First-principles data

According to DFT (PBEsol), the band of the antisymmetric Si-O stretch of O bonded to Mg and two Si (one mode per cell) at the reacting site after the step Mg-O-H* + HfCl4 → Mg-O-HfCl3* + HCl (earlier: MgCp2 binds at O-H and loses Cp as CpH, then H2O replaces the grafted group's Cp with OH, releasing CpH) on hydroxylated α-cristobalite SiO2(101) (single silanols, 4.9 OH/nm²) (in-plane cell area of 1.6 nm²) (remark: not checked against measurements; the product may have lower forms) has an infrared intensity (per cell, field normal to the surface) of 26 km/mol.